First-principles data

CrV2O7 [Pa-3] was studied in r²SCAN+U, where its magnetic moment equals 0.20 Bohr magnetons per atom. YNi2Pt3 [P6/mmm] was studied in r²SCAN, where its magnetic moment equals 0.00 Bohr magnetons per atom. NaGd(SO4)2·H2O [P3_221] was studied in r²SCAN, where its magnetic moment equals 0.47 Bohr magnetons per atom. Within r²SCAN, Sc11Co4In9 [Cmmm] is found to have a magnetic moment of 0.00 Bohr magnetons per atom.